Calculations on HfPt9Zn2 (space group #123) with r2SCAN meta-GGA yield an interband part of Im ε(ω) at a photon energy of 0.5 eV of 50, an interband part of Im ε(ω) at a photon energy of 0.75 eV of 40, an interband part of Im ε(ω) at a photon energy of 1 eV of 39, an interband part of Im ε(ω) at a photon energy of 1.25 eV of 29, an interband part of Im ε(ω) at a photon energy of 1.5 eV of 23 and an interband part of Im ε(ω) at a photon energy of 2 eV of 29. Calculations on Rb4U3O8(AsO4)2 (space group #11) with r2SCAN meta-GGA yield an energy above the hull (EAH) of 0.0 meV atom⁻¹, an E_coh per atom of 5.41 eV/atom, a ρ_calc of 5.58 g/cc and an E_form (SOC) of -2.603 eV/atom. With r2SCAN meta-GGA, we obtain for RaSrP6 (space group #8) an average QTAIM atomic volume of Ra of 29.2 Å^3, an average QTAIM atomic volume of Sr of 20.5 Å^3 and an average QTAIM atomic volume of P of 24.3 Å^3. With r²SCAN shifted to the HSE06 gap, we obtain for Hg9(AsO4)4 (space group #161) a direct optical absorption onset E_onset at 1 μm⁻¹ of 3.17 eV, a calculated energy difference ΔE (absorption onset minus band gap) of 0.11 eV, a direct optical absorption onset E_onset at 10 μm⁻¹ of 3.27 eV, a direct absorption coefficient at 589 nm of 0.00 per μm and a η_max of an ideal 0.5 μm thick solar cell (direct transitions only) of 3.0 %.